MoV3(001) surface (Cmcm, no. 63) (4.3 Å thick film) was studied in GGA-PBEsol, where its DOS near EF (about ±0.2 eV) equals 1.546 states/eV per atom.
Within HSE06 hybrid DFT, a thin (10-10)-oriented layer of GaAu (thickness ≈ 10 Å) is found to have a DOS near EF (about ±0.2 eV) of 0.368 states/eV per atom.
Ni6SbTe2(100) surface (I4mm, no. 107) (7.5 Å thick film) was studied in HSE12, where its DOS near EF (about ±0.2 eV) equals 0.376 states/eV per atom.
The (11-20) surface of YGa3Al2 (P-3m1) (4.5 Å film) was studied in r²SCAN+SOC (remark: doubtful), where its DOS near EF (about ±0.2 eV) equals 0.578 states/eV per atom.
L12 Pt3In (Pm-3m) was studied in TM, where its DOS near EF (about ±0.2 eV) equals 0.766 states/eV per atom and its avg. Fermi velocity vF equals 3.922 10⁵ m/s.
Al2IrRu3Ta2(110) surface (P4mm, no. 99) (6.5 Å thick film) was studied in GGA-PBEsol, where its DOS near EF (about ±0.2 eV) equals 0.631 states/eV per atom.
Within r2SCAN meta-GGA, Ni6GeTe2 (I4mm, no. 107) is found to have a DOS near EF (about ±0.2 eV) of 0.593 states/eV per atom, a Hill shear modulus of 48.20 GPa, a Hill Young's modulus EH of 128.0 GPa, an elastic tensor component C11 of 191.2 GPa, an elastic tensor component C12 of 63.64 GPa and an elastic tensor component C13 of 110.1 GPa.
Within HSE06 hybrid DFT, Ga2AuPtLa(110) surface (P4/nmm, no. 129) (4.4 Å thick film) is found to have a DOS near EF (about ±0.2 eV) of 0.384 states/eV per atom.
Within WC, AlRhRuTi(110) surface (F-43m, no. 216) (10.6 Å thick film) is found to have a DOS near EF (about ±0.2 eV) of 0.520 states/eV per atom.
The (010) surface of V5Ru6Zn (Cmmm) (6.3 Å film) was studied in r2SCAN meta-GGA, where its DOS near EF (about ±0.2 eV) equals 1.108 states/eV per atom.
Within HSE06 hybrid DFT, AlAgAu2 (P4/mmm, no. 123) is found to have a DOS near EF (about ±0.2 eV) of 0.206 states/eV per atom.
brannerite Ti2UO6 was studied in GGA-PBEsol (remark: doubtful), where its DOS near EF (about ±0.2 eV) equals 0.864 states/eV per atom and its spin polarisation in the vicinity of the Fermi level equals 96.15 %.
Within r2SCAN meta-GGA, PdBaSiGe2(100) surface (I4mm, no. 107) (9.0 Å thick film) is found to have a DOS near EF (about ±0.2 eV) of 0.416 states/eV per atom.
Within HSE06 hybrid DFT, the (10-10) surface of Ta5Mo (P-3m1) (4.0 Å film) is found to have a DOS near EF (about ±0.2 eV) of 0.952 states/eV per atom.
Within WC, a thin (10-10)-oriented layer of Ag6LaBa2 (t_film ≈ 7 Å, surface ∥ parent {11-20}_hex) (remark: doubtful) is found to have a DOS near EF (about ±0.2 eV) of 0.704 states/eV per atom.
Within BEEF-vdW, Au3SbBi2(100) surface (Cmcm, no. 63) (20.4 Å thick film) is found to have a DOS near EF (about ±0.2 eV) of 0.465 states/eV per atom.
Within r²SCAN+SOC, Cu4Pt(001) surface (I4/m, no. 87) (5.5 Å thick film) is found to have a DOS near EF (about ±0.2 eV) of 0.364 states/eV per atom.
Within HISS, InPd3(0001) surface (P63/mmc, no. 194) (20.4 Å thick film) is found to have a DOS near EF (about ±0.2 eV) of 0.254 states/eV per atom.
Within HISS, Ni2CuAl4 (R-3m) is found to have a DOS near EF (about ±0.2 eV) of 0.254 states/eV per atom.
Cu7Ni2(10-10) surface (P-31m, no. 162) (7.5 Å thick film) was studied in r²SCAN+rVV10, where its DOS near EF (about ±0.2 eV) equals 0.607 states/eV per atom.
Within r²SCAN+D3(BJ), Sc6Se2S3(010) surface (C2/m, no. 12) (16.4 Å thick film) is found to have a DOS near EF (about ±0.2 eV) of 0.553 states/eV per atom.
Within r2SCAN meta-GGA, Ni3Pt2 (I4/mmm, no. 139) is found to have a DOS near EF (about ±0.2 eV) of 1.141 states/eV per atom, a spin polarisation in the vicinity of the Fermi level of -69.16 % and a maximum site-projected spin moment of 0.869 μ_B.
Within MS1, PtFe2Mn(100) surface (I4/mmm, no. 139) (7.2 Å thick film) (remark: not the ground state) is found to have a DOS near EF (about ±0.2 eV) of 0.791 states/eV per atom, a spin polarisation in the vicinity of the Fermi level of -25.27 % and a maximum site-projected spin moment of 4.093 μ_B.
Within GGA-PBEsol, InCu2Pt3(010) surface (Cmmm, no. 65) (12.1 Å thick film) is found to have a DOS near EF (about ±0.2 eV) of 0.396 states/eV per atom.
Within HSE06 hybrid DFT, AlZnPd4Zr2(10-10) surface (P-3m1, no. 164) (11.1 Å thick film) is found to have a DOS near EF (about ±0.2 eV) of 0.440 states/eV per atom.
A (0001) film of Ti4Al3 (about 11 Å thick) was studied in r2SCAN meta-GGA (remark: doubtful: the cells may be in different spin or electronic states, so their differences needn't come from the stated change), where its DOS near EF (about ±0.2 eV) equals 0.906 states/eV per atom.
Within DFT-LDA, a (10-11) film of Ta2W3Mo2 (about 11 Å thick (on the ordered crystal's own axes), with Ti for the outermost Ta) is found to have a DOS near EF (about ±0.2 eV) of 0.773 states/eV per atom.
FeCo2Pt (I-4m2) was studied in HSE06 hybrid DFT, where its DOS near EF (about ±0.2 eV) equals 0.495 states/eV per atom, its spin polarisation in the vicinity of the Fermi level equals -61.89 % and its maximum site-projected spin moment equals 3.376 μ_B.
Within GGA-PBEsol, the (10-10) surface of FeAl6Si2 (P-62m) (5.8 Å film) is found to have a DOS near EF (about ±0.2 eV) of 0.459 states/eV per atom, a spin polarisation in the vicinity of the Fermi level of -4.86 % and a maximum site-projected spin moment of 0.390 μ_B.
Within GGA-PBEsol, Ag2RuSc3(110) surface (P4/mmm, no. 123) (4.6 Å thick film) (remark: doubtful) is found to have a DOS near EF (about ±0.2 eV) of 0.815 states/eV per atom.
Within GGA-PBEsol, CuZr2Si4(001) surface (Cmcm, no. 63) (7.3 Å thick film) is found to have a DOS near EF (about ±0.2 eV) of 0.459 states/eV per atom.
Ga4Mn5V(101) surface (P4/mmm, no. 123) (11.1 Å thick film) was studied in r2SCAN meta-GGA (remark: doubtful), where its DOS near EF (about ±0.2 eV) equals 0.587 states/eV per atom, its spin polarisation in the vicinity of the Fermi level equals -11.73 % and its maximum site-projected spin moment equals 3.931 μ_B.